| Compound | Symmetry | Functional | Remark | Result |
|---|---|---|---|---|
| Zr3SiO | Cmcm | PBEsol | - | density 6.57 g/cc; energy relative to the most stable decomposition products 4 meV atom⁻¹; density of states at the Fermi energy 0.39 per eV per atom |
| LiRh₂Bi | Fm3̄m | r2SCAN | - | mean atomic volume 15.6 A^3/atom |
| Bi₂OSe₂ | P4/nmm | G0W0 with the Wannier-Mott model (from r²SCAN) | with the binding by the Wannier-Mott model | computed G0W0+BSE optical gap 1.22 eV; G0W0-BSE energy of the first direct exciton 1.24 eV |
| NiZr(BO3)2 | R-3 | r²SCAN+U | the crystal is unstable | O₂ release energy 4.75 eV per molecule |
| Ru₃Ir₅ | I4̄m2 | r2SCAN | - | formation energy per atom -0.04 eV atom⁻¹ |
| Ta₈Ru | I4/mmm | RPBE | - | E_ads(H) from RPBE -0.87 eV |
| TiCuIn | Cmcm | a learned potential, on slabs that it relaxed and DFT didn't | - | area-weighted surface energy of the Wulff shape (MLIP-relaxed slabs, no DFT relaxation) 1.67 J m-2; area fraction of the dominant facet family in the Wulff shape (MLIP-relaxed slabs, no DFT relaxation) 49.1 %; flatness of the Wulff polyhedron based on surface slabs relaxed only with a machine-learned force field 1.1; equilibrium crystal shape (ECS) elongation from MLFF-relaxed slabs without DFT relaxation 1.06; Wulff shape sphericity (MLIP-relaxed slabs, no DFT relaxation) 0.95 |
| perovskite GdCrO₃ | - | r2SCAN | - | equilibrium crystal shape (ECS) elongation 1.01; equilibrium morphology flatness 1.03; average surface energy γ_avg of the Wulff particle 1.679 J m-2; formation energy at a particle size of 5 nm -3.001 eV atom⁻¹ |
| Zn₂SiO₅(211) | Imm2 | r2SCAN | may be polar | surface energy γ 1.06 J m-2 |
| Y₄ThN₄ | I4/m | r2SCAN | - | equilibrium crystal shape (ECS) elongation 1; equilibrium morphology flatness 1.12; proportion of the equilibrium particle surface occupied by the dominant facet type 54 %; average surface energy γ_avg of the Wulff particle 1.07 J m-2; formation energy at a particle size of 5 nm -1.464 eV atom⁻¹; equilibrium crystal shape (ECS) sphericity Ψ 0.83 |
| Fe₂Co₂Al(011̄5) | R3̄m | r2SCAN | on (01−15), with the saddle 0.13 eV below the gas | r2SCAN E_act for surface dissociation of H₂ (gas-phase initial state) 0 eV |
| TlCu₇In₈S₁₆ | I4̄ | r²SCANh | - | mean atomic volume 22.2 A^3/atom |